Q: What does revPBE give for a neutral Ga-on-In antisite (Ga_{In}) (site 2 of 2) in orthorhombic indium gallium aluminum arsenide InGaAlAs3 [Pmm2] (24-atom host supercell, chemical potentials taken from the elemental phases) (remark: doubtful: it includes the strain energy of another functional's geometry)?
A: The formation enthalpy is -0.56 eV.

Q: What does SevenNet-l3i5 (machine-learned potential) give for a neutral Li monovacancy (V_{Li}) (site 3 of 6) in monoclinic Li6SbAsO8 [P2] (32-atom host supercell, chemical potentials taken from the elemental phases)?
A: The formation enthalpy is 4.08 eV.

Q: What does PET-OMat-S+D3(BJ) (machine-learned potential) give for a neutral Ga-on-In antisite (Ga_{In}) in hexagonal indium gallium aluminum oxide In2GaAlO6 [P-6m2] (30-atom host supercell, chemical potentials taken from the elemental phases)?
A: The formation enthalpy is -0.33 eV.

Task: estimate the PBEsol result for a neutral Ca-on-La antisite in CaLaCd2 [Fm-3m] (32-atom cell, from the pure elements).
Answer: formation enthalpy 0.12 eV

Task: estimate the PBEsol result for a neutral Hg-on-Te antisite (Hg_{Te}) (site 1 of 5) in monoclinic ordered Hg0.2Zn0.8Te [Cm] (30-atom host supercell, chemical potentials taken from the elemental phases) (remark: doubtful: it includes the strain energy of another functional's geometry).
Answer: formation enthalpy 2.67 eV

Q: What does MACE-MPA-0 (machine-learned potential) give for a neutral Nb monovacancy (V_{Nb}) in trigonal NbMoSSe3 [P3m1] (24-atom host supercell, chemical potentials taken from the elemental phases) (remark: doubtful: it includes the strain energy of another functional's geometry)?
A: The formation enthalpy is 4.07 eV.

Q: What does PET-OMat-S (machine-learned potential) give for a neutral Te-on-Cd antisite (Te_{Cd}) (site 3 of 8) in monoclinic Cd8S4Se3Te [Pm] (32-atom host supercell, chemical potentials taken from the elemental phases)?
A: The formation enthalpy is 2.72 eV.

Task: estimate the optB88-vdW result for a neutral Mo monovacancy (V_{Mo}) in orthorhombic titanium molybdenum silicide TiMo2Si6 [C222] (36-atom host supercell, chemical potentials taken from the elemental phases) (remark: doubtful: it includes the strain energy of another functional's geometry).
Answer: formation enthalpy 2.87 eV

Task: estimate the PBE result for a neutral O interstitial (O_{i}) in tetragonal strontium manganese oxide Sr2MnO4 [I4/mmm] (28-atom host supercell, chemical potentials taken from the elemental phases) (remark: doubtful: it includes the strain energy of another functional's geometry).
Answer: formation enthalpy 1.49 eV

Q: What does PBEsol give for a neutral Ti vacancy in tetragonal PbTiO3 [P4mm] (30-atom cell, from the pure elements)?
A: The formation enthalpy is 11.97 eV.

Q: What does PBEsol give for a neutral Al vacancy (site 2 of 3) in MoAl5 [P6322] (48-atom cell, Al-rich) (remark: doubtful)?
A: The formation enthalpy is 2.00 eV.

Q: What does SevenNet-0 (machine-learned potential) give for a neutral Sn interstitial (Sn_{i}) in vacancy-ordered double perovskite cesium hexaiodostannate(IV) (36-atom host supercell, chemical potentials taken from the elemental phases)?
A: The formation enthalpy is -1.07 eV.

Q: What does PW91 give for a neutral Ti-on-Ba antisite in tetragonal BaTiO3 [P4mm] (40-atom cell, from the pure elements) (remark: doubtful: it includes the strain energy of another functional's geometry)?
A: The formation enthalpy is 2.70 eV.

Task: estimate the LDA result for a neutral Hf monovacancy (V_{Hf}) in monoclinic hafnium titanium iridium silicide HfTiIr2Si4 [Pm] (32-atom host supercell, chemical potentials taken from the elemental phases) (remark: doubtful: it includes the strain energy of another functional's geometry).
Answer: formation enthalpy 1.57 eV

Q: What does optB86b-vdW give for a neutral Sn-on-Ge antisite (Sn_{Ge}) in orthorhombic ordered Sn0.5Ge0.5O2 [Cmmm] (24-atom host supercell, chemical potentials taken from the elemental phases) (remark: doubtful: it includes the strain energy of another functional's geometry)?
A: The formation enthalpy is 0.09 eV.

Task: estimate the PBE result for a neutral interstitial Li atom (Li_{i}) in triclinic ScInSiGeO7 [P1] (33-atom host supercell, chemical potentials taken from the elemental phases).
Answer: formation enthalpy -0.26 eV